Simulation summary

lanthanum iodide (R3̄) was studied in r2SCAN+rVV10, where its theoretical lowest direct bandgap equals 3.40 eV.
gadolinium dichloride (P6₃/mmc) was studied in r2SCAN+rVV10, where its theoretical lowest direct bandgap equals 0.89 eV.
Within DFT-r2SCAN, LuAgF₄ (I4/mcm) is found to have a theoretical lowest direct bandgap of 2.92 eV.
Within DFT-PBE, PbFCl-type gadolinium oxybromide (P4/nmm) is found to have a theoretical lowest direct bandgap of 3.02 eV.